Simulation summary

At the HSE level, an Ir_Y center in cubic Y₂O₃ (Ia-3) (8a site, CN = 6 (O), d_avg = 2.28 Å) shows a distance between Ir and its nearest neighbor O in the -1 charge state of 2.18 Å, an off-center displacement of Ir (charge state -1) of 0.00 Å, a distance between Ir and its nearest neighbor O in the -2 charge state of 2.17 Å and an off-center displacement of Ir (charge state -2) of 0.17 Å.